First-principles data

- hafnium germanate (HfGeO<sub>4</sub>) in Pmn2<sub>1</sub>, no. 31, vanadium on the hafnium site, substitution level 1/4: PBEsol substitution energy E<sub>sub</sub> 3.6 eV